- aqueous-phase Si–Si bond scission by water (aided by H3PO4) in the SiH(SiH3)(OH)-SiH3 cluster model of Si, 3 further explicit waters, etchant at 1 mol/L, associative path: PBE0-D3(BJ)/SMD//B3LYP-D4 (remark: this method missed its lab check) Gibbs energy of the reactant complex relative to the separated reactants (25 °C) 7.5 kJ/mol, Gibbs energy of the first transition state relative to the separated reactants (Si-O forms and H transfer, 25 °C) 84.4 kJ/mol, Gibbs energy of the intermediate relative to the separated reactants (adduct, 25 °C) 84.2 kJ/mol, Gibbs energy of the second transition state relative to the separated reactants (Si-Si breaks and 2 H transfers, 25 °C) 102.7 kJ/mol, Gibbs energy of the product complex relative to the separated reactants (25 °C) -52.5 kJ/mol
- attack of HF2⁻(aq) that breaks the Y–O bond of Y(OH)2(H2O)-OSi(OH)3 (a cluster representing yttrium silicate), 3 further explicit waters, etchant at 1 mol/L, a path on which the metal first binds the new group: PBE0-D3(BJ)/SMD//B3LYP-D4 (remark: this method missed its lab check; includes the metal's uptake of water; the metal may hold too few waters; forms with a further bridge, which can be much lower, were left out) Gibbs energy of the reactant complex relative to the separated reactants (25 °C) -59.4 kJ/mol, Gibbs energy of the first transition state relative to the separated reactants (Y-F forms, 25 °C) -49.9 kJ/mol, Gibbs energy of the first intermediate relative to the separated reactants (with the bond whole and a new group other than water on the metal, 25 °C) -84.3 kJ/mol, Gibbs energy of the second transition state relative to the separated reactants (Y-F forms, 25 °C) -64.3 kJ/mol, Gibbs energy of the second intermediate relative to the separated reactants (with the bond whole and a new group other than water on the metal, 25 °C) -99.4 kJ/mol, Gibbs energy of the third transition state relative to the separated reactants (2 H transfers, 25 °C) -86.4 kJ/mol
- cleavage of the In–N bond by HF in water for the InCl2(H2O)-NH2 cluster model of InN, 3 further explicit waters, etchant at 1 mol/L, a path on which the metal first binds the new group: ωB97M-V/SMD//B3LYP-D4 (remark: this method missed its lab check; includes the metal's uptake of water; the metal may hold too few waters) Gibbs energy of the reactant complex relative to the separated reactants (25 °C) -34.0 kJ/mol, Gibbs energy of the first transition state relative to the separated reactants (In-F forms, 25 °C) 2.4 kJ/mol, Gibbs energy of the intermediate relative to the separated reactants (with the bond whole and a new group other than water on the metal, 25 °C) -41.2 kJ/mol, Gibbs energy of the second transition state relative to the separated reactants (In-N breaks, 25 °C) 19.5 kJ/mol, Gibbs energy of the product complex relative to the separated reactants (25 °C) -11.4 kJ/mol
- aqueous Ge–Ge bond scission in the Ge model cluster Ge(GeH3)2F–GeH3 by HF, 3 further explicit waters, etchant at 1 mol/L, direct path with no adduct: ωB97M-V/C-PCM//B3LYP-D4 (remark: this method missed its lab check) Gibbs energy of the reactant complex relative to the separated reactants (25 °C) 36.8 kJ/mol, Gibbs energy of the transition state relative to the separated reactants (Ge-F forms, Ge-Ge breaks and 4 H transfers, 25 °C) 166.5 kJ/mol, Gibbs energy of the product complex relative to the separated reactants (25 °C) 17.2 kJ/mol
- the aqueous cleavage of the Si-Si bond of SiH-Si across the dimer of a nine-atom cage cut from Si(100) and capped with H (a cluster model of silicon) by OH⁻, 3 further explicit waters, etchant at 1 mol/L, associative path: ωB97M-V/C-PCM//B3LYP-D4 (remark: this method missed its lab check) Gibbs energy of the reactant complex relative to the separated reactants (25 °C) 39.9 kJ/mol, Gibbs energy of the first transition state relative to the separated reactants (Si-O forms, 25 °C) 42.8 kJ/mol, Gibbs energy of the first intermediate relative to the separated reactants (adduct, 25 °C) 22.8 kJ/mol, Gibbs energy of the second transition state relative to the separated reactants (Si-Si breaks, 25 °C) 40.9 kJ/mol, Gibbs energy of the second intermediate relative to the separated reactants (with the bond broken and a new group on the center, 25 °C) -3.0 kJ/mol, Gibbs energy of the third transition state relative to the separated reactants (H transfer, 25 °C) 11.9 kJ/mol
- the aqueous cleavage of the Si-O bond of Si(CH3)2-O in the ring Si(CH3)2O(SiH2O)2 (a cluster model of a low-k organosilicate) by OH⁻, 3 further explicit waters, etchant at 1 mol/L, associative path: LC-ωPBE-D3(BJ)/SMD//B3LYP-D4 (remark: this method missed its lab check) Gibbs energy of the reactant complex relative to the separated reactants (25 °C) 37.3 kJ/mol, Gibbs energy of the first transition state relative to the separated reactants (Si-O forms, 25 °C) 66.0 kJ/mol, Gibbs energy of the intermediate relative to the separated reactants (adduct, 25 °C) 49.0 kJ/mol, Gibbs energy of the second transition state relative to the separated reactants (Si-O breaks, 25 °C) 54.0 kJ/mol, Gibbs energy of the product complex relative to the separated reactants (25 °C) -15.8 kJ/mol
- cleavage of the Ge–H bond in the SiGe cluster model GeH(SiH3)(OH)–H by HF in aqueous solution, 3 further explicit waters, etchant at 1 mol/L, associative path: ωB97M-V/SMD//B3LYP-D4 (remark: this method missed its lab check) Gibbs energy of the reactant complex relative to the separated reactants (25 °C) 19.7 kJ/mol, Gibbs energy of the first transition state relative to the separated reactants (Ge-F forms and 4 H transfers, 25 °C) 64.9 kJ/mol, Gibbs energy of the intermediate relative to the separated reactants (adduct, 25 °C) 7.1 kJ/mol, Gibbs energy of the second transition state relative to the separated reactants (Ge-H breaks and 4 H transfers, 25 °C) 128.1 kJ/mol, Gibbs energy of the product complex relative to the separated reactants (25 °C) -10.4 kJ/mol
- aqueous reaction of water with the SiO2 model cluster Si(OH)3-OSiH3 that breaks the Si–O bond, 4 further explicit waters, in pure water, associative path: ωB97M-V/SMD//B3LYP-D4 (remark: this method missed its lab check) Gibbs energy of the reactant complex relative to the separated reactants (25 °C) 12.2 kJ/mol, Gibbs energy of the first transition state relative to the separated reactants (Si-O forms and 2 H transfers, 25 °C) 85.3 kJ/mol, Gibbs energy of the first intermediate relative to the separated reactants (adduct, 25 °C) 82.6 kJ/mol, Gibbs energy of the second intermediate relative to the separated reactants (adduct, 25 °C) 74.8 kJ/mol, Gibbs energy of the product complex relative to the separated reactants (25 °C) 27.1 kJ/mol
- cleavage of the Ge–H bond in the SiGe cluster model Ge(SiH3)(OH)2–H by HF in aqueous solution, 3 further explicit waters, etchant at 1 mol/L, direct path with no adduct: r2SCAN-D4/SMD//B3LYP-D4 (remark: this method missed its lab check) Gibbs energy of the reactant complex relative to the separated reactants (25 °C) 12.1 kJ/mol, Gibbs energy of the transition state relative to the separated reactants (Ge-F forms, Ge-H breaks and H transfer, 25 °C) 88.5 kJ/mol, Gibbs energy of the product complex relative to the separated reactants (25 °C) -20.5 kJ/mol
- aqueous cleavage of the Si-As bond of Si(OH)3-AsH2 (a cluster model of arsenic-doped silicon) by water, 3 further explicit waters, in pure water, associative path: PBE0-D3(BJ)/SMD//B3LYP-D4 (remark: this method missed its lab check) Gibbs energy of the reactant complex relative to the separated reactants (25 °C) 5.8 kJ/mol, Gibbs energy of the first intermediate relative to the separated reactants (adduct, 25 °C) 60.3 kJ/mol, Gibbs energy of the second transition state relative to the separated reactants (Si-As breaks, 25 °C) 73.9 kJ/mol, Gibbs energy of the second intermediate relative to the separated reactants (with the bond broken and a new group on the center, 25 °C) 58.1 kJ/mol, Gibbs energy of the product complex relative to the separated reactants (25 °C) -58.8 kJ/mol
- oxidation of the Si–H bond in the SiGe cluster model SiH(GeH3)F–H by HO2⁻ in water, 3 further explicit waters, etchant at 1 mol/L, multistep oxidation: ωB97M-V/C-PCM//B3LYP-D4 (remark: this method missed its lab check) Gibbs energy of the reactant complex relative to the separated reactants (25 °C) 28.1 kJ/mol, Gibbs energy of the intermediate relative to the separated reactants (adduct, 25 °C) -46.4 kJ/mol, Gibbs energy of the product complex relative to the separated reactants (25 °C) -463.1 kJ/mol
- Si-Ge bond breaking by OH⁻(aq) in SiGe modeled as a SiH2(OH)-Ge(GeH3)3 cluster, 3 further explicit waters, etchant at 1 mol/L, associative path: PBE0-D3(BJ)/SMD//B3LYP-D4 (remark: this method missed its lab check) Gibbs energy of the reactant complex relative to the separated reactants (25 °C) -14.0 kJ/mol, Gibbs energy of the first transition state relative to the separated reactants (Si-O forms, 25 °C) 45.3 kJ/mol, Gibbs energy of the first intermediate relative to the separated reactants (adduct, 25 °C) 16.1 kJ/mol, Gibbs energy of the second transition state relative to the separated reactants (Si-Ge breaks, 25 °C) 21.5 kJ/mol, Gibbs energy of the second intermediate relative to the separated reactants (with the bond broken and a new group on the center, 25 °C) -45.5 kJ/mol, Gibbs energy of the third transition state relative to the separated reactants (H transfer, 25 °C) -17.7 kJ/mol